Task: estimate the one-shot HSE06 on r²SCAN+rVV10 orbitals and geometries result for a substrate-free Hf$_{0.5}$Zr$_{0.5}$O$_2$ film with a thickness of 8 cation layers, cut parallel to the (101) plane of the polar Pca21 crystal (polar along c, Hf and Zr alternating plane by plane, strained biaxially to +1.5%, 1 OH⁻ at the positive end and 1 H⁺ at the negative end of the polarization, per 38 Å² cell) (remark: not checked against measurements; the bare film is only metastable; sensitive to the arrangement of H).
Answer: ΔIP vs. bare film (bulk VBM reference, mean of both surfaces) 0.15 eV